Calculated properties

With PBE0-D3(BJ), we obtain for gaseous La(SiH3)Cl2 a central-atom-to-ligand La-Si distance of 3.032 angstrom, a central-atom-to-ligand La-Cl distance of 2.554 angstrom, an intrinsic atomic orbital (IAO) charge of the central La atom of 1.11 e and a q(La) of the central atom from Bader analysis of 1.95 e.